HSE06 gives a (010)-oriented surface of Mg2LaPt (Cmcm) (10.3 Å film) an E_vac − EF of 2.67 eV. PBEsol gives a (110)-oriented surface of RuCuAl3 (I4mm) (6.6 Å film) an E_vac − EF of 4.62 eV. r2SCAN predicts that a (10-10)-oriented surface of Zr2NiP2 (P63/mmc) (13.0 Å film) has an E_vac − EF of 3.72 eV. vdW-DF-cx gives a (100)-oriented surface of NiIn3 (P42/mnm) (13.5 Å film) an E_vac − EF of 4.05 eV. HSE06 gives a thin (110)-oriented layer of WCu4Al3 (about 8 Å thick) an E_vac − EF of 4.41 eV. HSE06 gives a (100)-oriented surface of YAu3Ga2 (C2/m) (22.9 Å film) an E_vac − EF of 4.47 eV. HSE12s gives the (001) surface of Sc3BiTe2 (Immm) (18.6 Å film) an E_vac − EF of 3.10 eV. PBEsol predicts that a (11-20) film of Zr4CSb2As (about 7 Å thick, with Bi for the outermost Sb) has an E_vac − EF of 4.00 eV. v2-sregTM gives a (001)-oriented surface of AuCu2 (I41/amd) (23.0 Å film) an E_vac − EF of 4.76 eV. r2SCAN gives a (010)-oriented surface of InGeTe3 (P21/m) (4.2 Å film) an E_vac − EF of 5.40 eV. LDA predicts that the (100) surface of Ti3Sn2N5 (C2/m) (10.0 Å film) has an E_vac − EF of 4.15 eV. N12 gives the (11-20) surface of Zr2WVC4 (R3m) (6.3 Å film) an E_vac − EF of 3.30 eV. HSE06 gives a thin (111)-oriented layer of Y2Ni6B (about 9 Å thick (on the ordered crystal's own axes), with Er for the outermost Y) an E_vac − EF of 3.54 eV. r2SCAN predicts that a (100)-oriented surface of W5Ag2 (C2/m) (9.2 Å film) has an E_vac − EF of 4.40 eV. HISS gives a (100)-oriented surface of YNiGe3 (Cmmm) (6.1 Å film) an E_vac − EF of 4.41 eV. vdW-DF-C09 gives a (311)-oriented surface of Pd3In (Pm-3m) (3.6 Å film) an E_vac − EF of 4.60 eV. PBEsol gives a thin (001)-oriented layer of Ag8Cu (about 11 Å thick ({311} on the underlying cubic axes), with Au for the outermost Ag) an E_vac − EF of 4.99 eV. HSE06 predicts that a thin (110)-oriented layer of MnPtCuAl (about 11 Å thick, with In for the outermost Al) has an E_vac − EF of 4.36 eV. PBEsol gives a (001)-oriented surface of FeRh2Al8 (Immm) (5.3 Å film) (remark: not the ground state) an E_vac − EF of 4.39 eV. vdW-DF-cx gives a (0001)-oriented surface of WNi3 (P63/mmc) (8.4 Å film) an E_vac − EF of 4.90 eV. r2SCAN predicts that a (11-20)-oriented surface of Hf4GeC2P (P-6m2) (8.3 Å film) has an E_vac − EF of 3.60 eV. HISS gives a (010)-oriented surface of Y3RhNi (P21/m) (7.9 Å film) an E_vac − EF of 2.97 eV. r2SCAN gives a (110)-oriented surface of Ag3Al5 (P4/mmm) (10.1 Å film) an E_vac − EF of 4.34 eV. PBEsol gives a (10-10)-oriented surface of MgNi4Ga3 (R-3m) (4.7 Å film) (remark: doubtful: the cells may differ in a second way, such as a distortion that only some of them made, so their differences needn't come from the stated change) an E_vac − EF of 3.90 eV. PBEsol predicts that the (010) surface of La3Pt4Ge2 (C2/m) (8.6 Å film) has an E_vac − EF of 3.76 eV. TM predicts that the (010) surface of PtSi2 (Pnnm) (12.0 Å film) has an E_vac − EF of 4.72 eV. r2SCAN predicts that a (010)-oriented surface of Pd3NiZn2 (Cmmm) (6.3 Å film) (remark: doubtful) has an E_vac − EF of 4.64 eV. WC gives a (110)-oriented surface of WMn2Si (Fm-3m) (6.1 Å film) an E_vac − EF of 4.65 eV. PBEsol gives the (110) surface of Co3Ga2Al (P4/mmm) (4.0 Å film) an E_vac − EF of 4.78 eV. r2SCAN+rVV10 gives a (100)-oriented surface of HfNiGe2 (Pmn21) (5.8 Å film) an E_vac − EF of 4.29 eV. HSE06 gives a (100)-oriented surface of BaCu2Si (Pmmn) (6.2 Å film) an E_vac − EF of 3.12 eV. r2SCAN gives a (11-20)-oriented surface of δ-Pd2Al3 (P-3m1) (4.2 Å film) an E_vac − EF of 4.70 eV.